{"compound": "tetragonal Li2RaS4Si(100) surface", "space_group": "I-42m, No. 121", "system": "film 16.5 angstroms in thickness", "method": "HSE06", "calculated energy band gap [eV]": 3.70}
{"compound": "hexagonal Al3Ca2Pd", "space_group": "P6_3/mmc, No. 194", "method": "r2SCAN+SOC", "calculated energy band gap [eV]": 0.00}